DFT results

[r2SCAN] PtNi2 [P-3m1, No. 164]: density of states within about 0.4 eV of the Fermi level = 1.174 states/eV per atom, spin polarisation near the Fermi level = -72.39 %, largest spin moment on one atom = 0.857 μB